Calculated properties

crystal	case	theory	height gained by the indium atom after 162.27 fs [Å]	height gained by the indium atom after 199.83 fs [Å]	height gained by the indium atom after 245.75 fs [Å]
(110) face of InP with no adsorbed species	recoil ejection of In from the surface, initial kinetic energy 6.631 eV on the In atom 0.64 Å beneath the highest atom (In-P bonds to the surface: 3), velocity 25° from the outward normal at a random open azimuth, 1.47 nm² cell, 0 K, one trajectory	r²SCAN molecular dynamics	3.50	4.02	4.54